We ran DFT (r2SCAN) on the S interstitial in iridium monosilicide (IrSi) [Pnma, orthorhombic] (most stable site, S next to 1 Si and 3 Ir, host Si displaced off the lattice sites, S taken from S2 gas) (remark: not checked against measurements) and found that its solution energy (without zero-point energy) is 2.27 eV and its solution energy (with zero-point energy) is 2.33 eV.

When an extra Ti atom in amorphous Ti38B25N37 (relaxed from the largest voids, mean over sites) is calculated with DFT (r2SCAN) (remark: not checked against measurements; a learned potential made the glass; the glass settled further at some sites), the solution energy (against bulk Ti) is -1.65 eV.

When Zr_i in amorphous MoN (relaxed from the largest voids, mean over sites) is calculated with RPBE on r2SCAN geometries (remark: not checked against measurements; a learned potential made the glass; the glass settled further at some sites), the solution energy (against bulk Zr) is -2.01 eV.

We ran PBEsol on r2SCAN geometries on a Ti atom occupying a Si lattice site in dinickel silicide (Ni2Si) [Pnma, orthorhombic] (rich limits set by the pure elements or spontaneous vacancies, ignoring other compounds) (remark: not checked against measurements) and found that its solution energy (Ni-rich, Ti from bulk Ti) is -1.18 eV and its solution energy (Si-rich, Ti from bulk Ti) is 0.70 eV.

We ran PBEsol on r2SCAN geometries on Sn on Rh's site in RhAl [Pm-3m] (remark: not checked against measurements; may not be converged with the cell's size) and found that its solution energy (against bulk Sn and bulk Rh) is 4.79 eV.

When In on N's site in V2N [P-31m] (the lowest of the inequivalent sites, rich limits set by the pure elements or spontaneous vacancies, ignoring other compounds) is calculated with RPBE on r2SCAN geometries (remark: not checked against measurements), the solution energy (V-rich, In from bulk In) is 6.28 eV and the solution energy (N-rich, In from bulk In) is 8.83 eV.

We ran optB86b-vdW on r2SCAN geometries on a K atom occupying a Nb lattice site in niobium disilicide (NbSi2) [P6_222, hexagonal] (rich limits set by the pure elements or spontaneous vacancies, ignoring other compounds) (remark: not checked against measurements) and found that its solution energy (Nb-rich, K from bulk K) is 6.57 eV and its solution energy (Si-rich, K from bulk K) is 4.98 eV.

When an Ir atom occupying a Mo lattice site in molybdenum phosphide (MoP) [P-6m2, hexagonal] is calculated with PBEsol on r2SCAN geometries (remark: not checked against measurements), the solution energy (against bulk Ir and bulk Mo) is 1.79 eV.

We ran DFT (r2SCAN) on a Sb atom occupying an Al lattice site in AlTi2C [P6_3/mmc, hexagonal] (remark: not checked against measurements) and found that its solution energy (against bulk Sb and bulk Al) is -0.80 eV.

When a Li atom occupying a Si lattice site in ruthenium monosilicide (RuSi) [Pm-3m, cubic] is calculated with DFT (r2SCAN) (remark: not checked against measurements; may not be converged with the cell's size), the solution energy (against bulk Li and bulk Si) is -0.95 eV.

When Ti on Nb's site in Nb2N [P-31m] (rich limits set by the pure elements or spontaneous vacancies, ignoring other compounds) is calculated with RPBE on r2SCAN geometries (remark: not checked against measurements), the solution energy (Nb-rich, Ti from bulk Ti) is -0.68 eV and the solution energy (N-rich, Ti from bulk Ti) is -1.90 eV.

We ran DFT (r2SCAN) on a Co atom occupying an Ir lattice site in iridium oxide (IrO2) [P4_2/mnm, tetragonal] (remark: not checked against measurements) and found that its solution energy (against bulk Co and bulk Ir) is -0.70 eV.

When Cl trapped at a vacancy of N in TaN [P-6m2] (Cl next to 6 Ta and 8 N, including the vacancy's formation, Cl taken from HCl with release of H2, removed N referred to the pure element) is calculated with r2SCAN+rVV10 on rescaled r2SCAN geometries (remark: not checked against measurements), the solution energy (without zero-point energy) is 6.64 eV and the solution energy (with zero-point energy from r2SCAN) is 6.67 eV.

We ran DFT (r2SCAN) on Ga on Hf's site in HfN [Fm-3m] (remark: not checked against measurements) and found that its solution energy (against bulk Ga and bulk Hf) is 4.35 eV.

We ran PBEsol on r2SCAN geometries on Ir on Mo's site in Mo2C [Pbcn] (remark: not checked against measurements) and found that its solution energy (against bulk Ir and bulk Mo) is 1.25 eV.

We ran PBEsol on rescaled r2SCAN geometries on the bound S–vacancy pair, with the vacancy on the C site, in tantalum carbide (TaC) [Fm-3m, cubic] (S next to 6 Ta and 12 C, including the vacancy's formation, S taken from S2 gas, removed C referred to the pure element) (remark: not checked against measurements) and found that its solution energy (without zero-point energy) is 0.78 eV and its solution energy (with zero-point energy from r2SCAN) is 0.83 eV.